Computed values

formula	case	method	remark	result
amorphous TiO$_{2}$ with 4.1 OH/nm²	bis(ethylcyclopentadienyl)ruthenium adsorbed on a full inhibitor layer of bis(dimethylamino)dimethylsilane (bound by SiMe2(NMe2)2 + H* → SiC4H12N* + C2H7N; 2.0 per nm²), less one molecule per cell,, 1.46 nm² periodic slab model	r2SCAN+rVV10	one patch of a glass that a learned potential made	nearest-neighbour distance from the molecule's Ru to surface H 2.63 Å; elevation of the precursor's Ru above the highest non-hydrogen atom of the undisturbed layer 0.4 Å; net Bader charge on the adsorbed molecule 0.06 e
monoclinic P21/c Hf$_{0.5}$Zr$_{0.5}$O$_{2}$ co-doped with Sc (12.5%) and Ta (12.5%) on the cation sublattice	unstressed, disorder represented by a single Hf$_{12}$Zr$_{12}$Sc$_{4}$Ta$_{4}$O$_{64}$ quasirandom cell	r2SCAN+rVV10	-	mean net Bader charge of Sc 2.12 e; mean net Bader charge of Hf 2.72 e; mean net Bader charge of Zr 2.68 e; mean net Bader charge of Ta 3.04 e; mean net Bader charge of O -1.33 e
Si-terminated Mo$_{5}$Si$_{3}$(110) with an adlayer of I atoms	periodic surface cell of 1.01 square nanometres	RPBE//rev-vdW-DF2	not checked against measurements	average formation energy per adsorbate at a coverage of 7.0 nm⁻², relative to gas-phase I2 -0.93 eV; average formation energy per adsorbate at a coverage of 8.0 nm⁻², relative to gas-phase I2 -0.69 eV; average formation energy per adsorbate at a coverage of 9.0 nm⁻², relative to gas-phase I2 -0.42 eV
the reaction Mo((CH3)3CN)2(N(CH3)2)2* → Mo((CH3)3CN)2(N(CH3)2)* + N(CH3)2* on Mo(110) precovered with 9.1 NH per nm²	1.75 nm² cell	optB88-vdW//rev-vdW-DF2	the same calculation in rev-vdW-DF2 missed its lab check on clean surfaces' barriers; the layer rearranges into a higher form than its reference, and a lower one may exist; it binds differently on the clean surface	TS energy shift, covered minus clean surface, gas-referenced 3.66 eV
Ta(CH$_{2}$)(CH$_{3}$)$_{2}$Cl$_{2}$* → Ta(CH$_{3}$)$_{2}$Cl$_{2}$* + CH$_{2}$* on Al-terminated Al$_{3}$Ta(110)	-	optB88-vdW//rev-vdW-DF2	this method puts whole depositions too far uphill	reaction energy at infinite separation of the adsorbed species -0.56 eV
reaction W(N(CH3)2)* + H* → W* + HN(CH3)2* on W(110)	-	r2SCAN+rVV10//rev-vdW-DF2	this method puts whole depositions too far uphill	reaction energy at infinite separation of the adsorbed species 0.69 eV
isolated neutral B–Ge atom pair	lowest potential curve found, separated-atom asymptote set to zero	scalar-relativistic CCSD(T)	not checked against measurements	interaction energy at a separation of 0.8 Å 70.89 eV; interaction energy at a separation of 0.9 Å 45.40 eV; interaction energy at a separation of 1 Å 29.40 eV; interaction energy at a separation of 1.1 Å 18.87 eV; interaction energy at a separation of 1.2 Å 11.33 eV; interaction energy at a separation of 1.3 Å 6.245 eV
C out-diffusion at Si-terminated NbSi$_{2}$(10$\bar{1}$2)	carbon at 1.0 atoms/nm², resurfacing from the most favorable site at most 2.15 Å deep to the most favorable surface site	RPBE on rescaled rev-vdW-DF2 geometries	not checked against measurements; a host atom moved far off its site	overall activation barrier E$_{a}$ (not ZPE-corrected) 0.54 eV